Computed values

[PBE] linnaeite (tricobalt tetrasulfide), -0.75% uniaxial strain along [001]: density of states within about 0.4 eV of the Fermi level = 0.607 states/eV per atom
[PBEsol] Zn4Ca3Sb4 (Immm): density of states within about 0.4 eV of the Fermi level = 0.277 states/eV per atom
[RPBE] In2Ga3AsN6 (P3m1): density of states within about 0.4 eV of the Fermi level = 0.070 states/eV per atom
[PBE] IrCo (R-3m): density of states within about 0.4 eV of the Fermi level = 1.264 states/eV per atom, largest spin moment on one atom = 1.487 μB